First-principles data

With DFT (r2SCAN), we obtain for TiPdPt4 (Cmmm) a Bader partial charge averaged over Ti sites of 1.70 e, a Bader partial charge averaged over Pd sites of -0.18 e and a Bader partial charge averaged over Pt sites of -0.38 e.
With r2SCAN+rVV10, we obtain for La5SbTe4 (I4/mmm) a Bader partial charge averaged over La sites of 1.52 e, a Bader partial charge averaged over Sb sites of -1.70 e and a Bader partial charge averaged over Te sites of -1.47 e.
Calculations on CoCl2·2H2O (C2/m) with r2SCAN+U+rVV10 yield a Bader partial charge averaged over Co sites of 1.37 e, a Bader partial charge averaged over O sites of -1.24 e, a Bader partial charge averaged over H sites of 0.63 e and a Bader partial charge averaged over Cl sites of -0.69 e.
Calculations on the molybdenum aluminum silicide Mo6AlSi (Pm-3) with DFT (r2SCAN) yield a Bader partial charge averaged over Mo sites of -0.10 e, a Bader partial charge averaged over Al sites of 1.23 e and a Bader partial charge averaged over Si sites of -0.65 e.
With DFT (r2SCAN), we obtain for Ti3VW intermetallic (P-1) a Bader partial charge averaged over Ti sites of 0.69 e, a Bader partial charge averaged over V sites of -0.27 e and a Bader partial charge averaged over W sites of -1.80 e.
With DFT (r2SCAN), we obtain for Zr8Co3Zn intermetallic (C222) a Bader partial charge averaged over Zr sites of 0.79 e, a Bader partial charge averaged over Co sites of -1.64 e and a Bader partial charge averaged over Zn sites of -1.39 e.
With r2SCAN+rVV10, we obtain for CsRbSr2Bi2 intermetallic (P4mm) a Bader partial charge averaged over Cs sites of 0.67 e, a Bader partial charge averaged over Rb sites of 0.74 e, a Bader partial charge averaged over Sr sites of 1.32 e and a Bader partial charge averaged over Bi sites of -2.03 e.
With DFT (r2SCAN), we obtain for Zr2NiRh intermetallic (P21/m) a Bader partial charge averaged over Zr sites of 1.52 e, a Bader partial charge averaged over Ni sites of -1.25 e and a Bader partial charge averaged over Rh sites of -1.79 e.
With DFT (r2SCAN), we obtain for AgTeO2(NO3) (Pbcn) a Bader partial charge averaged over Ag sites of 0.79 e, a Bader partial charge averaged over N sites of 0.89 e, a Bader partial charge averaged over Te sites of 2.43 e and a Bader partial charge averaged over O sites of -0.82 e.
Calculations on Co2NiPt8 intermetallic (C2/m) with DFT (r2SCAN) yield a Bader partial charge averaged over Co sites of 0.69 e, a Bader partial charge averaged over Ni sites of 0.52 e and a Bader partial charge averaged over Pt sites of -0.24 e.
With DFT (r2SCAN), we obtain for Cs4PaO2(CO3)3 (C2/c) a Bader partial charge averaged over Cs sites of 0.90 e, a Bader partial charge averaged over Pa sites of 2.99 e, a Bader partial charge averaged over C sites of 2.33 e and a Bader partial charge averaged over O sites of -1.24 e.
With DFT (r2SCAN), we obtain for the lanthanum hafnium oxide La2HfO5 (C2/c) a Bader partial charge averaged over La sites of 2.13 e, a Bader partial charge averaged over Hf sites of 2.70 e and a Bader partial charge averaged over O sites of -1.39 e.
With r2SCAN+U, we obtain for the barium copper aluminum fluoride Ba2CuAlF9 (P21) a Bader partial charge averaged over Ba sites of 1.76 e, a Bader partial charge averaged over Cu sites of 1.43 e, a Bader partial charge averaged over Al sites of 2.63 e and a Bader partial charge averaged over F sites of -0.84 e.
Calculations on MnFe6Co5 intermetallic (Cmmm) with DFT (r2SCAN) yield a Bader partial charge averaged over Mn sites of 0.22 e, a Bader partial charge averaged over Fe sites of 0.19 e and a Bader partial charge averaged over Co sites of -0.27 e.
With r2SCAN+rVV10, we obtain for Ca4Te2SeS (P2/m) a Bader partial charge averaged over Ca sites of 1.49 e, a Bader partial charge averaged over Te sites of -1.45 e, a Bader partial charge averaged over Se sites of -1.51 e and a Bader partial charge averaged over S sites of -1.55 e.
Calculations on the lanthanum rhodium iridium boride La2Rh3Ir2B4 (Fmmm) with DFT (r2SCAN) yield a Bader partial charge averaged over La sites of 1.58 e, a Bader partial charge averaged over Rh sites of -0.50 e, a Bader partial charge averaged over Ir sites of -0.59 e and a Bader partial charge averaged over B sites of -0.12 e.